{"formula": "added sulfur atom in amorphous WSi2", "case": "averaged over cells, most stable site half occupied in equilibrium with ideal triplet S2 gas", "xc": "PBEsol on rescaled r2SCAN geometries", "remark": "not checked against measurements; a most stable site has a host atom moved to another place, and a lower one may have been missed; a learned potential made the glass", "common logarithm of the gas pressure p (bar) at 25 °C": -25.2, "common logarithm of the gas pressure p (bar) at 100 °C": -18.1, "common logarithm of the gas pressure p (bar) at 400 °C": -5.6}
{"formula": "added bromine atom in amorphous TaN", "case": "mean of per-cell values, equilibrium occupation probability of 0.5 for the minimum-energy site, ideal gaseous Br2", "xc": "r2SCAN", "remark": "not checked against measurements; a site's energy may be too low, if the glass itself settled; a most stable site has a host atom moved to another place, and a lower one may have been missed; a cell of the glass isn't fully settled; a learned potential made the glass", "common logarithm of the gas pressure p (bar) at 25 °C": 17.0, "common logarithm of the gas pressure p (bar) at 100 °C": 15.5, "common logarithm of the gas pressure p (bar) at 400 °C": 12.7}